r²SCAN+rVV10 predicts that the band of the symmetric C-H stretch of CH2 bonded to C and N (2 modes per cell) at the reacting site before the step O-H* + O-SiH2(NEt2)* → (O)2SiH2* + HNEt2 (earlier: SiH2(NEt2)2 binds at O-H and loses NEt2 as HNEt2) on amorphous InGaZnO4 with 6.9 OH per nm² (1.2 nm² cell) (remark: one small patch, and a learned potential made the glass) has a mean bond length ⟨r⟩ of the stretching bonds of 1.097 Å and a Cartesian harmonic force constant k coupling the two atoms along their bond of 28.4 eV/Å².
DFT-PBEsol gives the band of the Mo-O stretch of O bonded to Mo (one mode per cell) at the reacting site before the step O-MoOCl3* + NH3 → O-MoOCl2(NH2)* + HCl (earlier: MoOCl4 binds at O-H and loses Cl as HCl) on α-cristobalite SiO2(101) with 4.9 single silanols per nm² (1.6 nm² cell) a mean bond length ⟨r⟩ of the stretching bonds of 1.658 Å.
rev-vdW-DF2 predicts that the band of the Si-Cl stretch of Cl bonded to Si (2 modes per cell) at the reacting site after the step HfCl3* → HfCl2* + Cl* (earlier: HfCl4 dissociates at its bond to Cl) on p(2×2) asymmetric-dimer phase of bare Si(100) (A_cell = 1.2 nm²) (remark: the product may have lower forms) has a mean bond length ⟨r⟩ of the stretching bonds of 2.101 Å.
rev-vdW-DF2 gives the band of the antisymmetric C-H stretch of CH3 bonded to C (the higher in wavenumber of 2 such; one mode per cell) at the reacting site after the step ZnEt2 → ZnEt* + Et* on Ru(0001), with a quarter layer of O in hcp hollows (2×2) (1.0 nm² cell) (remark: the product may have lower forms) a mean bond length ⟨r⟩ of the stretching bonds of 1.099 Å.
DFT-PBEsol predicts that the band of the Ru-N stretch of NH bonded to Ru and Si (mixed with the skeletal bend at Si bonded to four N; one mode per cell) at the reacting site after the step N-H* + Ru(EtCp)(dmpd) → N-Ru(EtCp)* + Hdmpd (dmpd = 2,4-dimethylpentadienyl) on β-Si3N4(0001) with 6.0 NH2/nm² and 6.0 NH/nm² (A_cell = 1.5 nm²) (remark: the product may have lower forms) has a mean bond length ⟨r⟩ of the stretching bonds of 1.932 Å.
rev-vdW-DF2 gives the band of the antisymmetric Hf-O stretch of O bonded to three Hf and Ti (mixed with the Hf-O stretch of O bonded to Hf and Ti; Ti-O stretch of O bonded to three Hf and Ti; one mode per cell) at the reacting site after the step O-H* + TiCl4 → O-TiCl3* + HCl on OH-covered monoclinic HfO2(-111) (2.3 terminal OH nm⁻², 2.3 bridging OH nm⁻²) (A_cell = 1.3 nm²) (remark: the product may have lower forms) a mean bond length ⟨r⟩ of the stretching bonds of 2.256 Å.